Computed values

When Co2 Cr1 Ir1 (Cmcm) is calculated with r2SCAN + SOC, the orbital moments (spins along c, Cr) is 0.009 μB, the orbital moments (spins along c, Ir) is 0.108 μB and the orbital moments (spins along a, Ir) is 0.123 μB.

When Ga1 In1 Ir1 O6 (P$\bar{3}$1c) is calculated with r2SCAN + SOC, the orbital moments (spins along [0.35 0 1], Ir) is -0.017 μB, the orbital moments (spins along [0.35 0 1], O) is 0.009 μB and the orbital moments (spins along [120], Ir) is -0.003 μB.

When Co1 H5 Zr2 (P4/ncc) is calculated with r2SCAN + SOC, the orbital moments (spins along c, Zr) is 0.006 μB.

When F5 Mn1 Rb2 (P4/mmm) is calculated with r2SCAN + SOC, the orbital moments (spins along a, Mn) is -0.003 μB.

We ran r2SCAN + SOC on Br6 Rb2 Tc1 (Fm$\bar{3}$m) and found that its orbital moments (spins along c, Tc) is 0.030 μB and its orbital moments (spins along a, Tc) is 0.030 μB.

We ran r2SCAN + SOC on Co3 Fe2 Pt3 (Pmmm) and found that its orbital moments (spins along a, Fe) is 0.064 μB and its orbital moments (spins along b, Fe) is 0.072 μB.

When Co1 Fe3 (P$\bar{1}$) is calculated with r2SCAN + SOC, the orbital moments (spins along [−0.14 1 −0.95], Co) is 0.072 μB and the orbital moments (spins along [−0.18 0.89 1], Co) is 0.070 μB.

We ran r2SCAN + SOC on D019 NbCo$_{3}$ and found that its orbital moments (spins along b, Nb) is 0.003 μB.